SiO₂ (amorphous, surface OH: 4.1 nm⁻²), band of the O-H stretch of hydrogen-bonded OH bonded to Si (one mode per cell) at the reacting site after the step O-H* + O-HfCl3* → (O)2HfCl2* + HCl (earlier: HfCl4 binds at O-H and loses Cl as HCl), lateral cell size 1.5 nm² by DFT (PBEsol) (remark: not checked against measurements; one small patch, and a learned potential made the glass; the product may have lower forms; rough, from few k-points) → integrated IR absorption intensity per cell, summed over both in-plane polarisations 1900 km/mol
silicon (100)-(2×1) surface with one OH group and one hydrogen atom per dimer and the groups lined up on one side of the row, band of the Hf-O stretch of O bonded to Hf and Si (mixed with the motion of the slab's own bonds; one mode per cell) at the reacting site after the step O-H* + Hf(NEtMe)4 → O-Hf(NEtMe)3* + HNEtMe, lateral cell size 1.2 nm² by r2SCAN+rVV10 (remark: not checked against measurements; this method's intensities are noisy on Si and Ge, and weak ones by twofold or more; the product may have lower forms) → out-of-plane IR intensity per cell 8.3 km/mol